Calculated properties

Within TASK, substitutional magnesium (Mg_In) with additional hydrogen near the a-HfO₂/a-In₂O₃ heterointerface (d_int = 3.0 Å (in a-In₂O₃, from interface #1)) (remark: one site in one model; the glass itself may hold the carrier; its depth differs with its charge; the same calculation in HSE06 missed its lab check) is found to have a +2/0 trap level above the valence band edge of amorphous In₂O₃ of 0.16 eV.